{"compound": "In2GaTeSe2", "space_group": "Cm", "system": "-2% strain applied along the [100] axis", "method": "N12", "theoretical Eg (direct) [eV]": 0.541}